{"formula": "Mg2GeSiO6", "sg": "P21/c", "case": "(010) surface, 5.0 Å film", "xc": "hybrid DFT (HSE06)", "mean distance to the nearest neighbour [Å]": 1.782, "distance between the film's outermost nuclei [Å]": 4.395, "shortest distance between two atoms [Å]": 1.641}
{"formula": "Ba₂Cu₂O₃", "case": "film, in (100) orientation,, about 13 Å thick (on the ordered crystal's own axes), with Pb for the outermost Ba", "xc": "rev-vdW-DF2", "ionization potential [eV]": 4.61}
{"formula": "Pb3O4", "sg": "P42/mbc", "case": "Rh substituting for Pb (6-fold site), 1 in 12", "xc": "DFT (r2SCAN)", "net spin moment of the cell [μB]": 1, "largest spin moment on one atom [μB]": 0.532}
{"formula": "monoclinic Nb₂WS₄Se₂", "sg": "Cm", "case": "freestanding sheet, 2 layers", "xc": "HISS+SOC", "density of states within about 0.2 eV of the Fermi level [states/eV per atom]": 0.456}
{"formula": "wurtzite MgSe", "sg": "P63mc", "case": "Sb substituting for Se, 1 in 24", "xc": "DSH", "calculated gap between filled and empty levels [eV]": 1.992, "net spin moment of the cell [μB]": 1, "largest spin moment on one atom [μB]": 0.468}
{"formula": "tetragonal ZrSiSe₄", "sg": "I4₁/a", "xc": "PET-OMat-S (machine-learned potential)", "formation energy [eV per atom]": -0.68}
{"formula": "tetragonal Sc₂Cu₂In", "sg": "P4/mbm", "xc": "hybrid DFT (HSE06)", "remark": "doubtful: it includes the strain energy of another functional's geometry", "formation energy [eV per atom]": -0.41}
{"formula": "SrFeGa4", "sg": "Pmma", "case": "Si substituting for Ga (4-fold site), 1 in 16", "xc": "HSE03", "remark": "doubtful: a label or description may not fit the structure that was computed", "net spin moment of the cell [μB]": 7.504}